Simulation summary

[r2SCAN meta-GGA] BN [P63/mmc], Cr migration by the interstitial mechanism, hexagonal, charge +1, unpaired electrons: 5: migration energy in the (0 0 1) plane = 0.12 eV
[RPA+ on HSE06's orbitals] Si, Ga migration by the interstitial mechanism, diamond-cubic, charge +1: energy barrier for migration in three dimensions = 1.31 eV
[HSE06 hybrid DFT] zinc blende ZnS, Mg interstitial migration, q = +2 (remark: this method missed its lab check): energy barrier for migration in three dimensions = 0.95 eV
[HSE06 hybrid DFT] zinc blende CdTe, Pd interstitial migration, q = 0: 3D migration energy barrier Em = 0.34 eV
[RPA+ on HSE06's orbitals] AlAs, Br migration by the interstitial mechanism, zinc-blende, charge +1 (remark: not checked against measurements): energy barrier for migration in three dimensions = 1.24 eV
[HSE06 on a learned potential's paths] MgF2 [I41/amd], F migration by the vacancy mechanism, charge: -1, path: the easiest: activation energy for migration = 0.15 eV
[r2SCAN meta-GGA] wurtzite BeO, Mg interstitial migration, q = +2 (remark: In r2SCAN a form with the displaced host atom further from the guest, or the host further rearranged, lies up to 0.2 eV below the lowest compact form): migration energy in the (0 0 1) plane = 1.03 eV, upper limit of the migration energy for three-dimensional diffusion = 1.50 eV
[RPA+ on HSE06's orbitals] wurtzite GaN, vacancy-assisted diffusion of substitutional Sn on Ga sites, q = -2 (remark: this method missed its lab check): diffusion barrier in the (0 0 1) plane = 2.45 eV
[r2SCAN meta-GGA] 3C-SiC, Cl interstitial migration, q = -1 (remark: At the lowest form or the saddle a carrier is only weakly bound, and spreads over much of the supercell): 3D migration energy barrier Em = 1.43 eV
[r2SCAN meta-GGA] zinc blende ZnSe, As interstitial migration, q = +1: 3D migration energy barrier Em = 0.70 eV
[HSE06 hybrid DFT] La2O3, H migration by the interstitial mechanism, hexagonal, charge -1 (remark: this method missed its lab check): diffusion barrier in the (0 0 1) plane = 1.17 eV
[HSE06 on a learned potential's paths] hafnium zirconium oxide (HfZrO₄) [P1̄, triclinic], migration of the O vacancy, ion charge: -2, path: the easiest: activation energy for migration = 0.93 eV
[RPA+ on r2SCAN's orbitals] β-Si₃N₄, Sn interstitial migration, q = 0 (remark: this method missed its lab check): migration energy barrier in the [0 0 1] direction = 0.10 eV
[HSE06 hybrid DFT] polar orthorhombic HfO₂, migration of the O vacancy, q = +2 (remark: not checked against measurements): activation barrier for one jump of 2.65 Å (third-shortest jump length) = 0.72 eV
[HSE06 on a learned potential's paths] Ba₂Mn₂OSe₂F₂ [I4/mmm, tetragonal], Ba interstitial migration, ion charge: 2, path: the easiest: activation energy for migration = 0.67 eV
[r2SCAN meta-GGA] wurtzite AlN, H interstitial migration, q = -1: energy barrier for migration along [0 0 1] = 1.89 eV, upper limit of the migration energy for three-dimensional diffusion = 2.17 eV